Crystal  Space group  Case  Method  Remark  Result  lab value
monoclinic C20H12N4S4  C2/c  -  PET-MAD-S 1.6+D3(BJ) (machine-learned potential)  -  polycrystalline shear modulus in the Voigt-Reuss-Hill approximation 4.46 GPa; VRH-averaged elastic modulus E 11.70 GPa; polycrystalline Poisson's ratio ν (Hill average) 0.312  -
VNi2Si  P21/m  -  PET-OMAD-S (machine-learned potential)  -  average volume per atom 11.4 Å³ per atom  -
Ba2Sc2O5  P4/mmm  at 20 GPa  DFT (PBEsol)  -  average volume per atom 13.4 Å³ per atom  -
tetragonal Cu3Ag5  I4mm  uniaxial ε_[100] = -3%, ε⊥ = 0  MS0  -  density of states within about 0.2 eV of the Fermi energy 0.248 states/eV per atom  -
monoclinic GaInPd2ScLa  P21/m  -  DFT (PBEsol)  -  density of states within about 0.4 eV of the Fermi energy 0.656 states/eV per atom; ΔE relative to the P2/m configuration -8.957 meV per atom  -
tetragonal cesium tetrafluoromanganate(II)  I4/mmm  -  DFT-LDA  not the ground state  total magnetic moment per atom 0.71 Bohr magnetons per atom  -
orthorhombic Ni2YB2  Fddd  -  DFT (PBEsol)  -  frequency of the lowest Γ-point optical mode (negative values denote imaginary frequencies) 33.27 1/cm  -
In2AsPS6  Pmmm  -  optPBE-vdW  -  ΔEf -0.28 eV per atom  -
trigonal MoZrCN  P3m1  -  PET-OMat-S (machine-learned potential)  -  incompressibility 258 GPa  -
triclinic C18H4F4N4S4  P-1  -  rVV10  -  mh* (harmonic average over directions) 2.829 m₀  -
monoclinic Cd3S2Se  C2/c  -  GAM  -  ΔEf -0.35 eV per atom  -
AgFe2GaTe4  C2  -  DFT (PBEsol)  -  average volume per atom 27.5 Å³ per atom  -
γ-tellurium dioxide  P212121  +4.5% [010]/[100] shear strain  HSE06 hybrid DFT  -  calculated bandgap energy 4.17 eV  unstrained TeO2 (amorphous): optical gap 3.79 eV (bulk glass)
hexagonal LiICl2  P63/mmc  at p = 2 GPa  WC  -  calculated bandgap energy 0.55 eV  -
FeIr3Ga4  Im-3m  -  PET-OMat-S (machine-learned potential)  -  ΔEf -0.31 eV per atom  -
monoclinic BiBa2Sb3Se8  Cm  -  MS-PBEl  -  calculated bandgap energy 0.41 eV  -
Ba3CaSe4  P4/mmm  -  r2SCAN meta-GGA  -  single-crystal elastic constant C13 14.91 GPa; single-crystal elastic constant C33 93.20 GPa; single-crystal elastic constant C44 17.75 GPa; polycrystalline Poisson's ratio ν (Hill average) 0.251; longitudinal sound velocity vl (polycrystalline) 3.973 km s⁻¹; vt (polycrystal) 2.291 km s⁻¹  -
Mg2Cd2SSe3  P3m1  -  DFT (PBEsol)  -  elastic-constant Debye temperature TD 213.0 K  -
monoclinic Sn2Na4Ba2SeS5Te2  Cm  -  DFT (PBEsol)  -  ΔEf -1.11 eV per atom  -
tetragonal Ir8Ge  I4/mmm  -  r2SCAN meta-GGA  doubtful: it includes the strain energy of another functional's geometry  ΔEf 0.11 eV per atom  -
Ca2UCdO6  Fm-3m  -  DFT (PBEsol)  -  calculated bandgap energy 1.66 eV  -
hexagonal Pt5Mo  P-62m  -  TM  -  average volume per atom 15.1 Å³ per atom  -
tetragonal BeMnSe2  P-4m2  magnetic ordering: UUD  DFT (PBEsol)  -  calculated bandgap energy 0.86 eV  -
tetragonal Al2Ir3Mn  P4/mmm  -  PBEsol+DMFT  not the ground state  calculated bandgap energy 0.00 eV  -